First-principles data

Zn2SSe [R3m] by MACE-MPA-0 (machine-learned potential) → bulk modulus B 62 GPa
Zn2HfGeO6 [R3] by SevenNet-l3i5 (machine-learned potential) → bulk modulus B 190 GPa
Hf3Pt2Si3 [Cmcm] by SevenNet-0 (machine-learned potential) → bulk modulus B 163 GPa
In5ScN6 [P31m], using the In5AlN6 cell parameters by DFT-PBEsol → bulk modulus B 172 GPa
Bi2FeAlO6 [R3] by MACE-MPA-0 (machine-learned potential) (remark: not the ground state) → bulk modulus B 105 GPa
B2 MgY [Pm-3m], started as Pmma by DFT-PBEsol → bulk modulus B 43 GPa [lab value: bulk modulus = 42 GPa (Voigt average from measured stiffnesses)]
anti-CdI2-type silver oxide by PET-OMat-S (machine-learned potential) → bulk modulus B 94 GPa
cobalt(III) phosphate (CoPO4) [P3121] by PET-OMat-S (machine-learned potential) → bulk modulus B 25 GPa
calcium zirconate (CaZrO3) [R-3] by rigid-ion Morse (force field) → bulk modulus B 142 GPa [lab value: CaZrO3 (Pnma): bulk modulus = 154 GPa]
cubic perovskite potassium bismuthate, at 2 GPa by MACE-MPA-0 (machine-learned potential) → bulk modulus B 84 GPa
Ta7TiC8 [Pmmm] by PET-OMat-S (machine-learned potential) → bulk modulus B 312 GPa
L12 Fe3Pd by EAM (force field) → bulk modulus B 141 GPa
WTeO6 [P4mm] by MACE-MPA-0 (machine-learned potential) → bulk modulus B 174 GPa
gold (Au) [Im-3m] by EAM (force field) → bulk modulus B 167 GPa [lab value: Au (fcc, Fm-3m): bulk modulus = 173.2 GPa (293 K)]
Nb6ZnSn [Pm-3] by MACE-MPA-0 (machine-learned potential) → bulk modulus B 114 GPa
HfRuPdSi2 [I-4m2] by PET-OMat-S (machine-learned potential) → bulk modulus B 181 GPa
2H-tungsten diselenide by r2SCAN+rVV10 → bulk modulus B 52 GPa [lab value: bulk modulus = 72 GPa]
Ga2AlP3 [I-4m2] by DFT-r2SCAN → bulk modulus B 89 GPa
β-MoSi2 [P6222] by PET-MAD-S 1.6 (machine-learned potential) → bulk modulus B 169 GPa [lab value: MoSi2 (tetragonal, I4/mmm): bulk modulus = 193.5 GPa (sample density 6.041 g/cm3, about 97% dense)]
fcc copper by DFT-PBE → bulk modulus B 147 GPa [lab value: bulk modulus = 137.8 GPa]
BaPd2Bi2 [P4/mmm] by PET-OMat-S (machine-learned potential) → bulk modulus B 48 GPa
L12 NbZn3 [Pm-3m] by PET-OMat-S (machine-learned potential) → bulk modulus B 124 GPa
GaAlAs2 [Pmn21] by MACE-MPA-0+D3(BJ) (machine-learned potential) → bulk modulus B 82 GPa
TaNb3As2N2 [Pmm2] by PET-OMat-S (machine-learned potential) → bulk modulus B 219 GPa